At the r²SCAN level, NaF₂H (R3̄m) (remark: doubtful) shows a harmonic average of the effective mass of holes over crystal directions of 4.405 m_e.
At the vdW-DF2 level, lead tungstate (PbWO₄) (I4₁/amd) shows a stiffness matrix element C13 of 45.18 GPa, a stiffness matrix element C33 of 116.4 GPa, a stiffness matrix element C44 of 14.37 GPa, an isotropic Poisson ratio (VRH) of 0.388, a speed of sound (longitudinal, polycrystalline) of 3.497 km/s and an aggregate shear-wave velocity VS of 1.497 km/s.